MgZn3Se4 (P-43m), C on Mg's site, an ordered alloy / r2SCAN (remark: this charge state isn't settled) / nearest-neighbour distance dNN of C (neighbour: Se), charge -2: 1.80 angstrom / off-center distance of the C dopant, charge state -2: 2.98 angstrom